Relaxed structures from a DFT study of interstitial C near the interface of Al2O3 on 4H-SiC(0001)

They can include metastable forms and reference structures, such as a clean host or a free molecule. Learned potentials proposed many of the starting structures, and made any amorphous part.

A periodic cell (Al50C76H4O81Si75), relaxed in r2SCAN:
286
Lattice="11.0974 0 0 -0.4268 11.0892 0 0.2194 0.2714 24.2736" pbc="T T T"
C 8.162 0.787 0.113
C 10.309 3.068 0.211
C 7.298 3.735 0.205
C 4.265 4.426 0.163
C 6.468 6.644 0.212
C 0.417 8.2 0.192
C 8.66 8.905 0.245
C 5.569 9.619 0.164
C 0.039 0.082 0.284
C 5.158 1.506 0.304
C 3.412 7.503 0.26
C 2.568 10.468 0.264
C 2.195 2.325 0.358
C 1.275 5.226 0.363
C 9.442 5.968 0.417
Si 4.723 6.178 0.748
Si 6.469 0.255 0.791
Si 8.59 2.509 0.782
Si 5.592 3.26 0.83
Si 1.682 7.009 0.845
Si 6.877 8.392 0.77
Si 8.982 10.673 0.846
Si 0.441 1.83 0.873
Si 7.713 5.438 0.892
Si 3.902 9.202 0.876
Si 0.854 9.888 0.87
Si 3.472 1.063 0.965
Si 2.619 4.041 0.981
Si 10.687 4.728 1.04
Si 9.895 7.69 0.973
C 6.454 0.287 2.713
C 8.585 2.511 2.717
C 5.588 3.259 2.741
C 4.715 6.22 2.695
C 6.894 8.432 2.688
C 3.865 9.207 2.748
C 9.006 10.659 2.747
C 3.453 1.055 2.81
C 0.474 1.795 2.77
C 2.599 4.011 2.824
C 7.716 5.46 2.781
C 1.722 6.965 2.751
C 9.859 7.699 2.828
C 0.893 9.919 2.764
C 10.701 4.729 2.871
Si 5.17 7.963 3.31
Si 1.739 0.551 3.408
Si 9.854 1.292 3.388
Si 6.88 2.016 3.357
Si 3.897 2.783 3.421
Si 8.982 4.221 3.426
Si 6.004 4.984 3.375
Si 3.007 5.749 3.371
Si 0.033 6.469 3.444
Si 8.14 7.194 3.395
Si 2.166 8.687 3.392
Si 10.28 9.431 3.409
Si 7.3 10.151 3.368
Si 4.327 10.912 3.394
Si 0.895 3.502 3.452
C 5.16 7.991 5.208
C 1.747 0.55 5.299
C 9.859 1.288 5.29
C 6.875 2.017 5.268
C 3.891 2.777 5.305
C 0.906 3.501 5.331
C 8.995 4.229 5.313
C 5.999 4.994 5.296
C 2.983 5.736 5.255
C 0.022 6.463 5.317
C 8.135 7.197 5.29
C 2.167 8.686 5.289
C 10.281 9.427 5.299
C 7.296 10.143 5.275
C 4.311 10.92 5.279
Si 4.696 6.27 5.744
Si 6.45 0.287 5.911
Si 3.455 1.053 5.922
Si 0.469 1.776 5.934
Si 8.572 2.506 5.929
Si 5.602 3.249 5.918
Si 2.618 4.009 5.934
Si 10.712 4.73 5.944
Si 7.725 5.474 5.926
Si 1.717 6.967 5.921
Si 9.839 7.701 5.926
Si 6.858 8.42 5.916
Si 3.874 9.206 5.898
Si 0.889 9.916 5.928
Si 8.997 10.651 5.917
C 4.4 6.565 7.526
C 6.454 0.242 7.799
C 3.454 1.073 7.808
C 0.478 1.771 7.817
C 8.582 2.493 7.82
C 5.653 3.168 7.796
C 2.652 4.014 7.826
C 10.752 4.716 7.827
C 7.814 5.433 7.801
C 1.644 6.97 7.8
C 9.821 7.7 7.806
C 6.841 8.377 7.819
C 3.85 9.284 7.791
C 0.887 9.912 7.813
C 8.994 10.642 7.802
Si 8.137 0.767 8.447
Si 5.193 1.471 8.436
Si 10.288 2.99 8.446
Si 3.243 7.656 8.425
Si 10.706 11.131 8.438
Si 2.18 2.284 8.458
Si 7.33 3.742 8.473
Si 1.352 5.227 8.474
Si 9.49 5.959 8.457
Si 0.405 8.194 8.457
Si 8.55 8.925 8.454
Si 5.579 9.625 8.479
Si 2.577 10.469 8.459
Si 4.374 4.24 8.572
C 4.984 5.96 8.597
Si 6.688 6.651 8.598
C 8.114 0.761 10.343
C 5.187 1.502 10.309
C 10.272 2.977 10.327
C 9.486 5.98 10.332
C 3.37 7.508 10.281
C 0.455 8.166 10.347
C 8.564 8.935 10.334
C 10.713 11.11 10.318
C 2.177 2.263 10.368
C 7.326 3.774 10.395
C 4.307 4.32 10.425
C 1.352 5.198 10.373
C 5.577 9.612 10.385
C 2.593 10.436 10.361
C 6.588 6.696 10.453
Si 4.74 6.193 10.62
Si 0.463 1.744 10.912
Si 8.557 2.48 10.913
Si 8.994 10.647 10.922
Si 6.402 0.251 10.994
Si 3.483 1.06 10.971
Si 5.639 3.206 10.982
Si 2.609 3.964 11.003
Si 10.721 4.716 10.955
Si 1.74 6.929 10.97
Si 9.85 7.716 10.975
Si 3.849 9.158 10.965
Si 0.893 9.882 10.954
Si 7.835 5.503 11.099
Si 6.885 8.412 11.066
H 4.608 6.221 12.162
H 0.487 1.694 12.387
O 10.641 4.66 12.539
O 6.177 0.291 12.62
O 3.635 1.152 12.647
O 8.44 2.421 12.574
O 5.642 3.155 12.647
O 1.83 6.884 12.632
O 9.753 7.897 12.629
O 3.719 9.245 12.621
O 0.876 9.692 12.6
O 9.081 10.739 12.556
O 2.738 3.986 12.68
O 8.101 5.638 12.733
O 6.935 8.302 12.665
Al 4.248 10.818 13.491
Al 4.006 2.892 13.594
Al 8.152 7.44 13.599
Al 9.365 4.176 13.661
Al 2.025 8.497 13.669
Al 10.189 9.459 13.696
Al 9.575 1.08 13.751
Al 6.93 2.379 13.794
Al 2.579 5.445 13.923
O 10.326 2.662 14.142
O 10.503 11.156 14.407
O 7.972 1.034 14.619
O 7.761 3.775 14.628
O 8.735 8.921 14.641
O 2.725 10.173 14.611
O 5.139 1.935 14.66
O 3.955 4.408 14.737
O 2.886 7.107 14.731
O 0.487 8.773 14.779
O 2.055 1.726 14.875
Al 1.115 11.098 14.873
Al 0.715 2.843 15.047
O 1.283 4.587 14.972
O 9.775 5.279 15.061
O 5.168 10.445 15.144
O 7.627 6.84 15.261
Al 7.947 5.155 15.745
Al 6.689 11.181 15.782
Al 0.153 5.523 15.982
Al 3.834 9.626 16.075
Al 8.158 8.401 16.236
Al 4.746 1.395 16.272
Al 4.451 4.42 16.422
Al 2.851 7.181 16.489
O 10.97 2.414 16.629
O 0.99 6.912 16.648
Al 0.384 8.638 16.603
O 0.6 10.704 16.615
O 6.241 4.405 16.768
O 4.539 8.012 16.829
O 6.409 1.387 16.905
O 2.323 8.904 16.86
O 7.376 10.024 16.907
O 3.484 11.133 17.04
O 4.065 2.8 17.148
O 9.714 8.473 17.161
O 8.889 5.074 17.327
O 3.262 5.554 17.273
Al 0.24 0.968 17.557
O 0.347 4.725 17.64
Al 6.858 2.961 17.688
Al 10.042 3.586 17.744
O 7.298 7.459 17.73
Al 1.926 10.467 17.859
O 8.536 2.633 18.08
Al 5.632 7.787 18.208
O 1.851 1.131 18.374
Al 1.88 5.194 18.409
Al 8.65 6.488 18.365
O 9.668 11.237 18.542
Al 3.285 2.143 18.585
O 0.586 9.086 18.616
Al 7.122 10.324 18.685
O 5.545 9.493 18.889
Al 9.905 9.088 18.976
O 10.634 2.629 19.227
O 2.384 3.583 19.207
Al 9.153 1.474 19.392
O 6.169 3.465 19.355
O 9.827 7.251 19.427
O 2.683 10.034 19.368
O 4.605 1.201 19.474
O 5.36 6.463 19.513
O 7.371 0.823 19.555
O 8.191 9.314 19.611
O 1.691 6.456 19.682
Al 4.306 10.482 19.666
O 8.136 5.518 19.768
Al 1.786 8.429 19.821
Al 6.476 5.121 19.936
Al 1.014 2.849 20.099
Al 5.929 2.05 20.445
O 3.398 8.149 20.577
Al 9.432 6.292 20.923
O 10.211 9.708 20.948
O 1.515 1.375 21.03
Al 4.422 6.899 21.052
O 9.617 1.173 21.195
O 0.672 4.189 21.175
Al 1.498 5.822 21.422
Al 8.518 9.192 21.402
O 4.517 10.343 21.431
Al 11.154 0.275 21.478
O 1.371 9.074 21.511
O 4.424 2.565 21.596
O 3.416 5.481 21.595
O 11.015 6.846 21.737
O 8.281 7.403 21.711
O 7.204 2.343 21.79
O 6.441 5.149 21.777
O 5.727 7.887 21.846
O 9.245 4.692 22.013
Al 3.028 9.34 22.02
O 7.271 10.367 21.96
Al 2.985 1.447 22.107
Al 8.261 0.948 22.372
Al 7.653 3.96 22.513
Al -0.01 8.53 22.514
Al 5.755 9.606 22.473
Al 3.934 4.069 22.601
Al 6.88 6.789 22.558
Al 10.839 4.197 22.722
O 2.742 10.965 23.015
O 0.379 0.363 23.134
O 3.511 8.041 23.104
O 9.363 9.159 23.108
O 2.593 2.821 23.157
O 1.221 5.252 23.21
H 5.355 1.772 23.483
H 9.714 6.285 23.604

A periodic cell (Al50C76H4O81Si75), relaxed in r2SCAN:
286
Lattice="11.0974 0 0 -0.4268 11.0892 0 0.2194 0.2714 24.2736" pbc="T T T"
C 8.169 0.789 0.115
C 4.274 4.426 0.146
C 10.318 3.072 0.215
C 7.309 3.735 0.191
C 6.481 6.648 0.195
C 3.421 7.505 0.243
C 0.426 8.208 0.182
C 8.672 8.908 0.241
C 5.578 9.62 0.158
C 0.046 0.086 0.284
C 5.163 1.498 0.286
C 2.575 10.47 0.258
C 2.202 2.324 0.354
C 1.286 5.228 0.355
C 9.467 5.974 0.395
Si 4.734 6.18 0.723
Si 6.476 0.255 0.791
Si 8.598 2.513 0.783
Si 5.599 3.25 0.803
Si 1.689 7.015 0.827
Si 6.891 8.395 0.757
Si 8.991 10.676 0.848
Si 0.449 1.833 0.878
Si 7.74 5.444 0.857
Si 3.908 9.205 0.863
Si 0.862 9.893 0.868
Si 3.482 1.063 0.965
Si 2.629 4.038 0.969
Si 10.702 4.733 1.041
Si 9.909 7.694 0.97
C 6.461 0.289 2.715
C 8.592 2.517 2.72
C 5.594 3.244 2.703
C 7.752 5.47 2.735
C 4.73 6.221 2.67
C 1.728 6.976 2.726
C 6.913 8.44 2.672
C 3.872 9.213 2.733
C 9.017 10.665 2.748
C 3.464 1.057 2.814
C 0.483 1.799 2.774
C 2.608 4.005 2.81
C 9.876 7.704 2.827
C 0.905 9.924 2.764
C 10.716 4.737 2.874
Si 6.05 4.96 3.287
Si 2.998 5.749 3.324
Si 5.188 7.982 3.276
Si 1.749 0.556 3.413
Si 9.861 1.3 3.392
Si 6.884 2.02 3.361
Si 3.908 2.789 3.423
Si 8.995 4.23 3.423
Si 8.155 7.199 3.382
Si 2.177 8.689 3.388
Si 10.292 9.438 3.411
Si 7.311 10.158 3.367
Si 4.334 10.909 3.402
Si 0.906 3.505 3.459
Si 0.052 6.476 3.45
C 6.083 4.949 5.149
C 2.97 5.738 5.188
C 5.184 7.992 5.172
C 1.755 0.554 5.304
C 9.862 1.299 5.295
C 6.869 2.026 5.277
C 3.9 2.785 5.316
C 0.916 3.508 5.338
C 9.006 4.245 5.318
C 0.054 6.473 5.334
C 8.153 7.206 5.283
C 2.183 8.687 5.288
C 10.294 9.435 5.301
C 7.304 10.154 5.274
C 4.317 10.902 5.295
Si 4.758 6.222 5.468
Si 6.452 0.299 5.916
Si 3.465 1.051 5.932
Si 0.475 1.783 5.94
Si 8.568 2.521 5.931
Si 5.601 3.286 5.935
Si 10.722 4.738 5.949
Si 7.722 5.487 5.911
Si 1.766 6.969 5.934
Si 9.861 7.707 5.926
Si 6.873 8.429 5.905
Si 3.89 9.17 5.91
Si 0.905 9.917 5.93
Si 9.006 10.661 5.918
Si 2.634 4.025 5.957
C 4.619 5.691 7.101
C 6.443 0.281 7.807
C 3.46 1.046 7.819
C 0.469 1.765 7.824
C 8.567 2.52 7.824
C 5.624 3.239 7.844
C 10.709 4.737 7.835
C 7.696 5.492 7.817
C 1.782 6.946 7.839
C 9.858 7.7 7.808
C 6.863 8.43 7.808
C 3.887 9.175 7.819
C 0.905 9.897 7.818
C 9 10.655 7.805
C 2.579 3.985 7.859
C 4.738 6.265 8.341
Si 8.135 0.786 8.447
Si 5.181 1.522 8.449
Si 10.278 2.997 8.445
Si 8.575 8.933 8.446
Si 10.715 11.124 8.44
Si 2.17 2.265 8.469
Si 7.298 3.768 8.488
Si 4.303 4.437 8.503
Si 1.327 5.216 8.491
Si 9.426 5.978 8.453
Si 0.47 8.168 8.457
Si 5.593 9.655 8.479
Si 2.604 10.418 8.459
Si 6.519 6.755 8.582
Si 3.418 7.529 8.588
C 8.112 0.771 10.344
C 5.169 1.52 10.321
C 10.262 2.977 10.328
C 9.446 5.989 10.33
C 8.559 8.928 10.329
C 10.716 11.1 10.324
C 2.175 2.253 10.379
C 7.307 3.784 10.41
C 4.299 4.398 10.438
C 1.327 5.195 10.396
C 6.482 6.692 10.448
C 0.469 8.15 10.355
C 5.578 9.635 10.395
C 2.602 10.409 10.369
C 3.421 7.455 10.461
Si 0.456 1.742 10.916
Si 8.547 2.491 10.914
Si 8.989 10.646 10.922
Si 6.4 0.28 11.001
Si 3.475 1.05 10.974
Si 5.605 3.229 10.983
Si 2.602 3.965 11.006
Si 10.688 4.716 10.957
Si 4.738 6.168 10.979
Si 1.721 6.908 11.023
Si 9.846 7.714 10.972
Si 3.868 9.17 11.021
Si 0.897 9.87 10.961
Si 7.795 5.516 11.089
Si 6.871 8.422 11.057
H 0.469 1.693 12.391
O 10.587 4.663 12.54
H 4.704 6.167 12.478
O 6.19 0.349 12.635
O 3.613 1.146 12.649
O 8.436 2.422 12.576
O 9.746 7.896 12.627
O 0.882 9.674 12.608
O 9.073 10.732 12.557
O 5.611 3.158 12.656
O 2.711 3.986 12.692
O 8.043 5.672 12.721
O 1.788 6.86 12.686
O 6.924 8.304 12.655
O 3.753 9.285 12.667
Al 4.254 10.869 13.524
Al 3.971 2.877 13.602
Al 8.136 7.434 13.593
Al 9.341 4.142 13.671
Al 2.004 8.495 13.706
Al 10.182 9.447 13.701
Al 9.57 1.065 13.753
Al 6.912 2.345 13.766
Al 2.542 5.432 13.953
O 10.316 2.647 14.148
O 10.502 11.145 14.405
O 7.969 1.024 14.622
O 5.093 1.879 14.648
O 7.733 3.761 14.617
O 8.721 8.915 14.639
O 2.708 10.179 14.634
O 2.885 7.101 14.749
O 3.931 4.392 14.75
O 0.47 8.755 14.791
O 2.047 1.737 14.875
Al 1.11 11.11 14.884
O 1.255 4.584 14.99
Al 0.699 2.841 15.058
O 9.752 5.261 15.06
O 5.17 10.431 15.156
O 7.613 6.834 15.26
Al 7.924 5.144 15.74
Al 6.687 11.177 15.789
Al 0.122 5.522 15.995
Al 3.829 9.619 16.082
Al 8.148 8.395 16.235
Al 4.737 1.387 16.284
Al 4.439 4.416 16.431
Al 2.843 7.177 16.505
O 10.958 2.411 16.636
Al 0.375 8.632 16.614
O 0.592 10.707 16.619
O 0.979 6.904 16.657
O 6.231 4.403 16.764
O 4.531 8.007 16.838
O 6.403 1.391 16.9
O 2.315 8.898 16.87
O 7.376 10.022 16.912
O 3.482 11.124 17.051
O 4.059 2.796 17.153
O 9.704 8.467 17.161
O 8.876 5.07 17.324
O 3.253 5.549 17.28
Al 0.231 0.968 17.567
Al 6.851 2.961 17.689
O 0.328 4.724 17.651
O 7.291 7.457 17.729
Al 10.029 3.583 17.751
Al 1.918 10.467 17.863
O 8.527 2.63 18.085
Al 5.627 7.784 18.214
O 1.845 1.132 18.375
Al 1.866 5.193 18.412
Al 8.645 6.487 18.363
O 9.659 11.232 18.544
Al 3.278 2.143 18.593
O 0.579 9.085 18.614
Al 7.119 10.318 18.689
O 5.54 9.492 18.887
Al 9.899 9.087 18.978
O 10.627 2.621 19.228
O 2.375 3.583 19.207
Al 9.146 1.469 19.396
O 6.164 3.464 19.352
O 9.826 7.247 19.422
O 2.672 10.041 19.375
O 4.602 1.201 19.47
O 5.357 6.46 19.512
O 7.365 0.819 19.555
O 8.187 9.307 19.613
O 1.686 6.458 19.681
Al 4.301 10.482 19.66
O 8.134 5.516 19.766
Al 1.782 8.428 19.818
Al 6.473 5.12 19.935
Al 1.007 2.848 20.101
Al 5.927 2.047 20.443
O 3.4 8.152 20.563
Al 9.435 6.29 20.919
O 10.213 9.711 20.941
O 1.513 1.375 21.026
Al 4.42 6.904 21.052
O 9.615 1.172 21.196
O 0.668 4.19 21.173
Al 1.497 5.821 21.419
Al 8.521 9.194 21.403
O 4.519 10.345 21.425
Al 11.153 0.275 21.48
O 1.372 9.072 21.507
O 4.422 2.564 21.588
O 3.415 5.481 21.588
O 11.018 6.847 21.733
O 8.289 7.404 21.708
O 7.204 2.341 21.784
O 6.444 5.149 21.772
O 5.733 7.889 21.834
O 9.249 4.691 22.006
Al 3.029 9.345 22.009
O 7.274 10.368 21.959
Al 2.983 1.447 22.103
Al 8.261 0.949 22.376
Al 7.658 3.959 22.503
Al 6.885 6.79 22.545
Al -0.006 8.53 22.511
Al 5.757 9.607 22.467
Al 3.933 4.068 22.591
Al 10.841 4.198 22.724
O 2.742 10.966 23.008
O 0.384 0.374 23.134
O 3.52 8.043 23.086
O 9.372 9.165 23.104
O 2.594 2.82 23.152
O 1.227 5.251 23.204
H 5.353 1.74 23.467
H 9.77 6.301 23.584

A periodic cell (Al50C76H4O81Si75, charge +1, net moment 1 μB), relaxed in r2SCAN:
286
Lattice="11.0974 0 0 -0.4268 11.0892 0 0.2194 0.2714 24.2736" pbc="T T T"
C 8.171 0.773 0.113
C 10.318 3.053 0.212
C 7.307 3.721 0.202
C 4.273 4.405 0.153
C 6.478 6.63 0.202
C 0.432 8.182 0.192
C 8.676 8.892 0.236
C 5.58 9.603 0.16
C 0.049 0.07 0.278
C 5.167 1.489 0.3
C 3.423 7.485 0.255
C 2.58 10.451 0.266
C 2.205 2.309 0.365
C 1.285 5.205 0.358
C 9.454 5.955 0.415
Si 4.732 6.154 0.727
Si 6.479 0.24 0.782
Si 8.599 2.496 0.777
Si 5.6 3.242 0.822
Si 1.695 6.985 0.836
Si 6.895 8.377 0.751
Si 8.994 10.66 0.84
Si 0.451 1.816 0.873
Si 7.724 5.426 0.882
Si 3.917 9.181 0.872
Si 0.863 9.875 0.857
Si 3.484 1.046 0.966
Si 2.632 4.027 0.985
Si 10.697 4.713 1.036
Si 9.909 7.676 0.97
C 6.468 0.274 2.709
C 8.596 2.5 2.716
C 5.597 3.241 2.735
C 4.73 6.184 2.663
C 1.741 6.934 2.746
C 6.921 8.42 2.669
C 9.022 10.649 2.746
C 3.469 1.034 2.816
C 0.488 1.782 2.773
C 2.614 3.998 2.837
C 7.728 5.451 2.773
C 9.88 7.688 2.829
C 3.889 9.173 2.757
C 0.904 9.91 2.752
C 10.711 4.716 2.87
Si 6.89 2.008 3.349
Si 5.214 7.896 3.268
Si 2.16 8.66 3.348
Si 1.752 0.537 3.406
Si 9.866 1.285 3.384
Si 3.91 2.765 3.425
Si 0.905 3.49 3.45
Si 8.989 4.215 3.417
Si 6.016 4.966 3.362
Si 3.043 5.734 3.388
Si 0.049 6.453 3.439
Si 8.16 7.184 3.386
Si 10.297 9.423 3.407
Si 7.317 10.142 3.353
Si 4.347 10.894 3.382
C 5.236 7.868 5.152
C 2.154 8.649 5.243
C 1.76 0.539 5.306
C 9.869 1.291 5.292
C 6.88 2.011 5.263
C 3.9 2.748 5.317
C 0.906 3.495 5.331
C 8.997 4.234 5.307
C 6.022 4.964 5.267
C 3.04 5.723 5.292
C 0.041 6.449 5.318
C 8.16 7.201 5.29
C 10.309 9.428 5.307
C 7.316 10.148 5.265
C 4.332 10.865 5.296
Si 3.929 9.067 5.624
Si 6.475 0.292 5.903
Si 3.464 1.019 5.932
Si 0.477 1.772 5.938
Si 8.578 2.515 5.918
Si 5.613 3.247 5.911
Si 2.615 3.993 5.931
Si 10.706 4.724 5.936
Si 7.723 5.478 5.913
Si 4.758 6.189 5.885
Si 1.738 6.928 5.918
Si 9.865 7.7 5.92
Si 6.883 8.433 5.891
Si 0.923 9.909 5.932
Si 9.018 10.656 5.913
C 3.781 8.676 7.402
C 6.512 0.383 7.793
C 3.455 1.1 7.828
C 0.478 1.782 7.829
C 8.584 2.553 7.811
C 5.617 3.271 7.805
C 2.604 4.019 7.822
C 10.689 4.728 7.822
C 7.721 5.51 7.801
C 4.758 6.176 7.792
C 1.668 6.892 7.813
C 9.857 7.717 7.803
C 6.846 8.468 7.8
C 0.933 9.91 7.84
C 9.011 10.671 7.806
C 3.998 9.675 8.228
Si 8.185 0.848 8.446
Si 5.187 1.567 8.447
Si 10.277 3.013 8.446
Si 4.329 4.469 8.445
Si 9.426 5.996 8.447
Si 3.36 7.223 8.446
Si 8.581 8.942 8.443
Si 2.176 2.32 8.463
Si 7.312 3.799 8.458
Si 1.278 5.196 8.467
Si 6.443 6.73 8.463
Si 0.46 8.182 8.472
Si 10.714 11.141 8.451
Si 5.793 9.823 8.558
Si 2.484 10.601 8.641
C 8.122 0.817 10.344
C 5.166 1.574 10.322
C 10.266 3.009 10.328
C 4.319 4.512 10.34
C 9.445 6.019 10.318
C 6.453 6.733 10.347
C 3.435 7.472 10.314
C 8.566 8.958 10.325
C 10.711 11.139 10.337
C 2.188 2.317 10.376
C 7.315 3.82 10.372
C 1.314 5.228 10.372
C 0.47 8.189 10.363
C 5.622 9.703 10.422
C 2.545 10.5 10.491
Si 0.465 1.787 10.924
Si 8.552 2.535 10.918
Si 5.619 3.298 10.943
Si 4.752 6.249 10.947
Si 3.869 9.21 10.948
Si 8.984 10.68 10.93
Si 6.416 0.351 11.024
Si 3.473 1.127 11.029
Si 2.614 4.036 10.97
Si 10.676 4.748 10.958
Si 7.774 5.561 11.044
Si 1.731 6.944 10.98
Si 9.843 7.735 10.978
Si 6.881 8.438 11.034
Si 0.859 9.904 11.021
H 0.506 1.73 12.397
H 4.697 6.247 12.435
O 10.569 4.69 12.539
O 6.188 0.41 12.649
O 8.425 2.474 12.572
O 5.61 3.235 12.609
O 2.777 4.049 12.646
O 1.827 6.896 12.636
O 9.73 7.901 12.627
O 6.903 8.296 12.626
O 3.798 9.28 12.596
O 9.056 10.753 12.56
O 3.643 1.21 12.692
O 7.981 5.722 12.67
O 0.83 9.666 12.651
Al 4.253 10.831 13.491
Al 4.03 2.943 13.593
Al 8.106 7.431 13.582
Al 9.357 4.115 13.682
Al 1.948 8.469 13.735
Al 10.163 9.43 13.728
Al 9.572 1.051 13.781
Al 6.904 2.374 13.774
Al 2.547 5.434 13.959
O 10.336 2.631 14.132
O 10.493 11.125 14.421
O 7.969 1.041 14.624
O 7.742 3.782 14.605
O 8.682 8.921 14.631
O 2.693 10.136 14.593
O 5.164 1.999 14.664
O 3.937 4.426 14.747
O 2.852 7.095 14.745
O 0.432 8.707 14.814
O 2.042 1.719 14.896
Al 1.103 11.103 14.899
O 1.258 4.575 14.973
Al 0.703 2.829 15.072
O 9.762 5.249 15.058
O 5.143 10.48 15.134
O 7.611 6.825 15.249
Al 7.933 5.145 15.747
Al 6.687 11.187 15.789
Al 0.128 5.511 16.001
Al 3.819 9.624 16.07
Al 8.135 8.387 16.235
Al 4.747 1.399 16.259
Al 4.453 4.417 16.434
Al 2.843 7.175 16.508
O 10.942 2.397 16.629
Al 0.365 8.612 16.641
O 0.584 10.697 16.624
O 0.986 6.887 16.678
O 6.245 4.398 16.766
O 4.533 8.012 16.816
O 6.403 1.382 16.907
O 2.311 8.897 16.856
O 7.358 10.014 16.904
O 3.464 11.137 17.013
O 4.062 2.796 17.143
O 9.69 8.45 17.164
O 8.893 5.074 17.325
O 3.264 5.549 17.278
Al 0.225 0.965 17.58
O 0.344 4.699 17.644
Al 6.85 2.953 17.698
O 7.284 7.445 17.72
Al 10.031 3.575 17.755
Al 1.918 10.466 17.856
O 8.527 2.63 18.097
Al 5.622 7.778 18.205
O 1.847 1.125 18.375
Al 1.875 5.184 18.41
Al 8.648 6.491 18.364
O 9.65 11.213 18.543
Al 3.285 2.135 18.583
O 0.574 9.07 18.609
Al 7.112 10.31 18.687
O 5.532 9.482 18.882
Al 9.892 9.087 18.986
O 10.642 2.591 19.215
O 2.386 3.574 19.205
Al 9.144 1.456 19.399
O 6.159 3.456 19.356
O 9.826 7.245 19.431
O 2.679 10.019 19.356
O 4.602 1.188 19.465
O 5.353 6.453 19.507
O 7.363 0.809 19.558
O 8.174 9.293 19.612
O 1.688 6.446 19.681
Al 4.299 10.471 19.665
O 8.132 5.513 19.765
Al 1.778 8.419 19.82
Al 6.473 5.113 19.934
Al 1.019 2.83 20.095
Al 5.924 2.037 20.445
O 3.39 8.139 20.579
Al 9.434 6.279 20.922
O 10.206 9.702 20.93
O 1.52 1.359 21.027
Al 4.418 6.889 21.047
O 9.618 1.163 21.196
O 0.671 4.171 21.169
Al 1.501 5.803 21.418
Al 8.52 9.179 21.401
O 4.515 10.331 21.428
Al 11.156 0.261 21.476
O 1.366 9.076 21.509
O 4.421 2.546 21.593
O 3.417 5.467 21.592
O 11.023 6.83 21.738
O 8.289 7.392 21.718
O 7.202 2.33 21.789
O 6.443 5.136 21.774
O 5.728 7.873 21.84
O 9.248 4.678 22.011
Al 3.027 9.328 22.019
O 7.275 10.353 21.964
Al 2.983 1.43 22.109
Al 8.261 0.937 22.37
Al 7.655 3.947 22.507
Al 6.882 6.775 22.549
Al -0.001 8.508 22.515
Al 5.756 9.592 22.465
Al 3.934 4.052 22.594
Al 10.842 4.177 22.717
O 2.752 10.95 23.02
O 0.392 0.37 23.13
O 3.514 8.031 23.102
O 9.384 9.154 23.102
O 2.6 2.802 23.165
O 1.229 5.227 23.207
H 5.357 1.752 23.48
H 9.73 6.274 23.601
